Simulation summary

Crystal	Case	Functional	Remark	Energy of reaction (final minus initial state) [eV]
an N dangling bond (backed by two Ga and one Al) near the interface of Si3N4 on the polar faces of Al0.25Ga0.75N	1.0 Å into the Al0.25Ga0.75N from interface 2, the N face, (000-1), of Al0.25Ga0.75N against Si3N4, total charge 0, reaction: N• + H2 → N-H + H	LC-ωPBE	one path at one site in one model; the dangling bond's spin starts on another atom; the bonds that change differ from those named; the released atom ends up bonded, not free; an end point may not be fully relaxed; the path dips below its start; the path dips below its end; not checked against measurements	-0.49
near-interface N dangling bond back-bonded to three Ga for Si<sub>3</sub>N<sub>4</sub> on polar GaN faces	0.8 Å into the GaN from interface 2, the N face, (000-1), of GaN against Si3N4, total charge 0, reaction: N-H + H′2 → N-H′ + HH′	hybrid DFT (HSE06)	one path at one site in one model; an end point may not be fully relaxed; the path dips below its start; not checked against measurements	0.00